Calculations on GeNb₄Si₃W₂ (Amm2) with revTPSS (remark: doubtful: it includes the strain energy of another functional's geometry) yield a ΔH_mix relative to Nb₂WSi₂ (P4/mbm) and Nb₂WGe₂ (P4/mbm) of 0.735 meV atom⁻¹.